Calculated properties

crystal  space group  functional  volume [Å³ per atom]
HfW3  P4/mmm  hybrid DFT (HSE06)  16.8